Calculated properties

Formula	System	Theory	Remark	Areal density of Zr(film)–Al(electrode) contacts [per nm²]	d_min(Zr_film–Al_electrode) [Å]	⟨d⟩ of Zr(film)–Al(electrode) contacts [Å]	Areal density of Hf(film)–Al(electrode) contacts [per nm²]	d_min(Hf_film–Al_electrode) [Å]	⟨d⟩ of Hf(film)–Al(electrode) contacts [Å]
(001)-oriented polar orthorhombic Hf0.5Zr0.5O2 film (space group Pca2_1) between two short-circuited RuAl(110) electrodes	8 cation planes thick, ordered alloy, CsCl-type RuAl strained to fit the film, abrupt single-domain model, polarization counted from cubic fluorite, with 1/2 O removed and 1/2 F added for each outermost cation at its top interface, polarized toward the top interface, at the interface that the polarization points away from	r²SCAN+rVV10	not checked against measurements	2.5	2.96	2.99	5.0	3.08	3.24